compound, theory, remark, result
monolayer Bi₂Se₃ stacked on monolayer CdI₂, HSE06 with r2SCAN's spin-orbit shift, -, computed lower sheet's gap 3.12 eV; computed upper sheet's gap 0.915 eV
monolayer CaI₂ stacked on monolayer GeH, HSE06 with r2SCAN's spin-orbit shift, -, computed lower sheet's gap 1.95 eV; computed upper sheet's gap 4.65 eV
GaSe on PdS2, HSE06 with r2SCAN's spin-orbit shift, -, computed lower sheet's gap 2.21 eV; computed upper sheet's gap 2.98 eV
monolayer Bi₂Te₃ stacked on monolayer MoO₃, HSE06 with r2SCAN's spin-orbit shift, "unreliable, as it has next to no gap", computed lower sheet's gap 3.04 eV
monolayer MoS₂ stacked on monolayer WTe₂, HSE06 with r2SCAN's spin-orbit shift, -, computed lower sheet's gap 1.14 eV; computed upper sheet's gap 2.07 eV
monolayer HfNCl stacked on monolayer SnS₂, HSE06 with r2SCAN's spin-orbit shift, -, computed lower sheet's gap 2.46 eV; computed upper sheet's gap 3.37 eV
monolayer MoTe₂ stacked on monolayer GeH, HSE06 with r2SCAN's spin-orbit shift, -, computed lower sheet's gap 1.95 eV; computed upper sheet's gap 1.37 eV
monolayer BiOCl stacked on monolayer SnSe, HSE06 with r2SCAN's spin-orbit shift, "unreliable, as it has next to no gap", computed lower sheet's gap 1.51 eV; computed upper sheet's gap 3.51 eV
monolayer InSe stacked on monolayer SnSe, HSE06 with r2SCAN's spin-orbit shift, -, computed lower sheet's gap 1.51 eV; computed upper sheet's gap 2.39 eV
monolayer CaI₂ stacked on monolayer PtSTe, HSE06 with r2SCAN's spin-orbit shift, -, computed lower sheet's gap 1.23 eV; computed upper sheet's gap 4.65 eV
monolayer MoSTe stacked on monolayer WTeSe, HSE06 with r2SCAN's spin-orbit shift, -, computed lower sheet's gap 1.49 eV; computed upper sheet's gap 1.49 eV
Bi2Te2S on InSe, HSE06 with r2SCAN's spin-orbit shift, -, computed lower sheet's gap 2.39 eV
monolayer WSe₂ stacked on monolayer SnSe₂, HSE06 with r2SCAN's spin-orbit shift, -, computed lower sheet's gap 1.45 eV; computed upper sheet's gap 1.72 eV
monolayer CdI₂ stacked on monolayer WSSe, HSE06 with r2SCAN's spin-orbit shift, -, computed lower sheet's gap 1.90 eV; computed upper sheet's gap 3.12 eV
monolayer MoSe₂ stacked on monolayer HfNCl, HSE06 with r2SCAN's spin-orbit shift, -, computed lower sheet's gap 3.37 eV; computed upper sheet's gap 1.79 eV
monolayer BiTeI stacked on monolayer ZnPS₃, HSE06 with r2SCAN's spin-orbit shift, -, computed lower sheet's gap 3.43 eV; computed upper sheet's gap 1.17 eV
monolayer BiTeI stacked on monolayer antimonene, HSE06 with r2SCAN's spin-orbit shift, "unreliable, as it has next to no gap", computed lower sheet's gap 1.47 eV; computed upper sheet's gap 1.17 eV
monolayer GaS stacked on monolayer PtO₂, HSE06 with r2SCAN's spin-orbit shift, -, computed lower sheet's gap 3.43 eV; computed upper sheet's gap 3.30 eV
monolayer PtO₂ stacked on monolayer SnS, HSE06 with r2SCAN's spin-orbit shift, -, computed lower sheet's gap 2.13 eV; computed upper sheet's gap 3.43 eV
monolayer BN stacked on monolayer MoTe₂, HSE06 with r2SCAN's spin-orbit shift, -, computed lower sheet's gap 1.37 eV; computed upper sheet's gap 5.65 eV
monolayer GaTe stacked on monolayer HfS₂, HSE06 with r2SCAN's spin-orbit shift, -, computed lower sheet's gap 2.01 eV; computed upper sheet's gap 2.11 eV
ScOBr on MoO3, HSE06 with r2SCAN's spin-orbit shift, -, computed lower sheet's gap 3.04 eV; computed upper sheet's gap 4.83 eV
monolayer arsenene stacked on monolayer PtO₂, HSE06 with r2SCAN's spin-orbit shift, -, computed lower sheet's gap 3.43 eV; computed upper sheet's gap 2.12 eV
monolayer MoS₂ stacked on monolayer PbI₂, HSE06 with r2SCAN's spin-orbit shift, -, computed lower sheet's gap 2.54 eV; computed upper sheet's gap 2.07 eV